Computed values

Crystal & System & Theory & Remark & ¹¹⁵In NQCC (C_Q) [MHz] \\
\hline
low-density amorphous InGaZnO₄ (4.75 g/cm³) & In atom (bonded to 5 O at 2.03 to 2.40 Å), defect-free, melt-quenched sample 1 & HSE06 on r2SCAN geometries & such values missed their lab check, which had only other elements; a learned potential made the glass & 336 \\